DFT (r2SCAN) run on AlAs:Mg (F-43m, N_Mg = 6.8×10²⁰ cm⁻³, 3.12% of Al sites), periodic charge-neutral doping, pristine r2SCAN lattice constants, SOC not included (remark: not checked against measurements) finished: Fermi level position below the valence band maximum = 0.125 eV, energy difference between the conduction band edge and the Fermi level (Ec − EF) = 1.908 eV
TASK on r²SCAN geometries run on GaAlAs2 (P-4m2) with Cd on 6.25% of the Al sites (6.8×10²⁰ cm⁻³), ordered alloy, periodic array of neutral dopants, at the undoped r2SCAN lattice, no spin-orbit coupling (remark: not checked against measurements) finished: Fermi level position below the valence band maximum = 0.167 eV, energy difference between the conduction band edge and the Fermi level (Ec − EF) = 2.073 eV
TASK on r²SCAN geometries run on GaP (F-43m) with Mg on 6.25% of the Ga sites (1.5×10²¹ cm⁻³), periodic array of neutral dopants, at the undoped r2SCAN lattice, no spin-orbit coupling (remark: not checked against measurements) finished: EF depth below EV (undoped host in the RBA, same hole density p) = 0.356 eV, Fermi-level density of states N(EF) for the same number of holes in rigid host bands = 6.9e+21 per eV per cm³
HSE06 on r²SCAN geometries run on Be-substituted Si3Ge (P-4m2, 6.25% of Ge atoms replaced, dopant density 7.5×10²⁰ cm⁻³), neutral dopants arranged periodically in an ordered alloy, fixed undoped r2SCAN cell, without spin-orbit interaction (remark: not checked against measurements) finished: Fermi level position below the valence band maximum = 0.425 eV, energy difference between the conduction band edge and the Fermi level (Ec − EF) = 1.207 eV
DFT (r2SCAN) run on GaP (F-43m) with Si on 6.25% of the P sites (1.5×10²¹ cm⁻³), periodic array of neutral dopants, at the undoped r2SCAN lattice, no spin-orbit coupling (remark: not checked against measurements) finished: Fermi level position below the valence band maximum = 0.285 eV, energy difference between the conduction band edge and the Fermi level (Ec − EF) = 1.942 eV
DFT (r2SCAN) run on Zn-substituted Si3Ge (P-4m2, 6.25% of Ge atoms replaced, dopant density 7.5×10²⁰ cm⁻³), neutral dopants arranged periodically in an ordered alloy, fixed undoped r2SCAN cell, without spin-orbit interaction (remark: not checked against measurements) finished: depth of the Fermi level below the VBM (pristine host, same hole density, compensating jellium) = 0.427 eV
DFT (r2SCAN) run on InAs:Hg (F-43m, N_Hg = 5.6×10²⁰ cm⁻³, 3.12% of In sites), periodically repeated neutral impurity, at the pure host's r2SCAN+rVV10 lattice constants, SOC not included (remark: not checked against measurements) finished: depth of the Fermi level below the VBM (pristine host, same hole density, compensating jellium) = 0.181 eV
LAK on r²SCAN geometries run on InAs (F-43m) with Sn on 6.25% of the As sites (1.1×10²¹ cm⁻³), periodic array of neutral dopants, at the undoped r2SCAN+rVV10 lattice, no spin-orbit coupling (remark: not checked against measurements) finished: depth of the Fermi level below the VBM (pristine host, same hole density, compensating jellium) = 0.271 eV